Formula & Space group & experiment & Functional & Computed electronic band gap [eV] \\
\hline
double perovskite strontium iron molybdenum oxide & I4/m & band gap 0 eV (tetragonal double perovskite, metallic, no gap) & r²SCAN+U & 0.0 \\
HfTaNbO7 & P1 & - & HSE06 & 3.7 \\
Cd$_2$PtO$_4$ & Pbam & - & an optimally tuned hybrid with spin-orbit coupling & 2.1 \\
Cs$_2$(OH)$_2$·H$_2$O & Pmm2 & - & HSE06 & 4.9 \\